First-principles data

Ga2Se2S [Imm2, #44] | HSE06 | volume 24.7 A^3/atom
AlPS4 [P222, #16] | r2SCAN | CBM effective mass 2.43 m_e